DFT results

Compound & Case & Functional & Remark & Result \\
\hline
amorphous In-Zn mixed oxide with a molar In-to-Zn ratio of 2:1 & O atom (bonded to 2 In and 2 Zn; 2.80 Å from the defect) at an O vacancy holding one H (charge -1; as H on metal; the missing O was bonded to 2 In and 2 Zn; nearest metals Zn at 1.8 Å, In at 1.8 Å, Zn at 2.3 Å, In at 2.3 Å and Zn at 3.3 Å) & LAK on r2SCAN geometries & such values missed their lab check; a learned potential made the glass; the structure isn't a minimum in HSE06; it may ionize in a larger cell; metals trap two of the electrons, and in HSE06 such forms are almost never as stable as charge +1 & electric quadrupole coupling constant C_Q of the O-17 nucleus -1.58 MHz \\
amorphous In$_2$O$_3$ (a-In$_2$O$_3$) & O atom (bonded to 3 In at 2.14 to 2.15 Å), pristine structure from quench run 7 & r2SCAN & such values missed their lab check; a learned potential made the glass; the sign means little, as η is near 1 & electric quadrupole coupling constant C_Q of the O-17 nucleus 3.42 MHz; asymmetry parameter η of the electric field gradient tensor 0.91 \\
amorphous In-Ga mixed oxide with a molar In-to-Ga ratio of 2:1 & O atom (bonded to 2 In and 1 Ga; 3.14 Å from the defect) at an O vacancy (charge +2; the missing O was bonded to 3 In; nearest metals In at 2.2 Å, In at 2.3 Å, In at 2.5 Å, In at 3.4 Å and In at 3.4 Å) & LAK on r2SCAN geometries & such values missed their lab check; a learned potential made the glass & electric quadrupole coupling constant C_Q of the O-17 nucleus 5.40 MHz \\
amorphous In-Ga mixed oxide with a molar In-to-Ga ratio of 3:1 & O atom (bonded to 3 In; 2.33 Å from the defect) at interstitial H (charge -1; as H on metal; nearest metals Ga at 1.6 Å, In at 2.3 Å, In at 3.0 Å, Ga at 3.4 Å and In at 3.5 Å) & r2SCAN & such values missed their lab check; a learned potential made the glass; usually not the lowest form at this charge; includes a lasting rearrangement of the glass & electric quadrupole coupling constant C_Q of the O-17 nucleus 6.23 MHz; asymmetry parameter η of the electric field gradient tensor 0.33 \\